Computed values

| compound | space group | case | method | remark | result |
|---|---|---|---|---|---|
| LiYbW2O8 | P2/c | neutral oxygen vacancy (V_O) (site 3 of 4), periodic cell with 48 atoms | r²SCAN | - | DOS within ~0.4 eV of EF 0.349 states/eV per atom |
| (001)-oriented NbCuTe2 surface | P21/m | slab thickness = 13.8 Å | MS-B86bl | - | electron work function 4.02 eV |
| Sc8Te11Se | C2 | - | HSE | - | average distance from Te to its 4 nearest neighbors 2.921 Å; average distance from Se to its 4 nearest neighbors 2.745 Å |
| SrPt3Si2 | P63/mmc | neutral antisite silicon on the platinum sublattice (Si_Pt) (12-fold site), periodic cell with 36 atoms | GGA-PBEsol | doubtful | DOS within ~0.4 eV of EF 0.378 states/eV per atom |